First-principles data

At the r2SCAN+rVV10 level, Ba1 Co1 O8 Te2 (space group C2/m, monoclinic) (remark: doubtful: it includes the strain energy of another functional's geometry) shows a formation energy of -1.42 eV per atom. At the GGA-PBEsol level, Se3 Sn3 Te1 (space group P21/m, monoclinic) shows a formation energy of -0.31 eV per atom. According to optB88-vdW, a free-standing 2D crystal of Re1 S3 Se1 W1 has a formation energy of -0.56 eV per atom. At the PET-OMAD-S (machine-learned potential) level, PtSe2 (platinum diselenide) (space group R-3m, rhombohedral) (remark: doubtful: it includes the strain energy of another functional's geometry) shows a formation energy of -0.39 eV per atom. At the DFT-LDA level, a free-standing 2D crystal of Cl2 Ge1 Y2 (space group P-3m1, trigonal) (1 layer) (remark: doubtful: it includes the strain energy of another functional's geometry) shows a formation energy of -1.79 eV per atom. At the r2SCAN+rVV10 level, Sc4Li2Al3Ga (space group Amm2) shows a formation energy of -0.32 eV per atom. At the PET-MAD-S 1.6+D3(BJ) (machine-learned potential) level, Hg3 Mg6 S2 Te8 Zn1 (space group Cm, monoclinic) shows a formation energy of -0.77 eV per atom. According to SCAN+rVV10, Ni4GeSi3 (space group Cmc21) (remark: doubtful: it includes the strain energy of another functional's geometry) has a formation energy of -0.47 eV per atom. At the DFT-LDA level, C1 N1 Nb1 Zr1 (space group P3m1, trigonal) (remark: doubtful: it includes the strain energy of another functional's geometry) shows a formation energy of -1.13 eV per atom. According to SevenNet-l3i5 (machine-learned potential), Ca5 Ir3 O6 S6 (space group P-62m, hexagonal) has a formation energy of -1.23 eV per atom. According to MACE-MPA-0 (machine-learned potential), Rh2 Y1 Zn2 (space group P4/mbm, tetragonal) has a formation energy of -0.51 eV per atom. According to r2SCAN+SOC, Sc6SeS5 (space group C2/m) (remark: doubtful: it includes the strain energy of another functional's geometry) has a formation energy of -2.09 eV per atom. At the GAM level, As1 Ga1 In3 P1 Sb2 (space group Amm2, orthorhombic) shows a formation energy of -0.04 eV per atom. According to BEEF-vdW, Cl6 Hg1 Ir1 (space group C2, monoclinic) (remark: doubtful: it includes the strain energy of another functional's geometry) has a formation energy of -0.56 eV per atom. At the r2SCAN+D3(BJ) level, Al2Te5 (space group I4/m) shows a formation energy of -0.38 eV per atom. According to DFT-LDA, In2Se (indium(I) selenide) (space group P63/mmc, hexagonal) (remark: doubtful: it includes the strain energy of another functional's geometry) has a formation energy of -0.25 eV per atom.